Computed values

[r2SCAN on HSE06 geometries] diamond cubic Si, complex formed by an interstitial carbon atom and substitutional germanium (C_i–Ge_Si), charge -1, spin 1/2, about Cs symmetry, nucleus: Si with 1 C at 1.80 Å and 3 Si at 2.32 to 2.44 Å, 2.72 Å from the atom with the most spin (remark: the isotropic part lacks core polarization): isotropic hyperfine interaction with the ²⁹Si nucleus = -44.9 MHz, anisotropic HF interaction constant b for ²⁹Si (defined by A∥ = a + 2b) = -1.13 MHz
[r2SCAN on HSE06 geometries] 4H-SiC [P6_3mc], complex formed by a vacancy on the silicon sublattice and a fluorine dopant on a carbon site (V_Si–F_C), 4H polytype, charge +1, spin 1, on the hexagonal site of Si and the quasi-cubic site of C, about Cs symmetry, nucleus: Si with 4 C at 1.83 to 1.91 Å, 1.83 Å from the atom with the most spin, mean of 2 alike, the higher in isotropic coupling's size of 2 such (remark: the isotropic part lacks core polarization): isotropic hyperfine interaction with the ²⁹Si nucleus = 12.6 MHz, anisotropic HF interaction constant b for ²⁹Si (defined by A∥ = a + 2b) = 0.10 MHz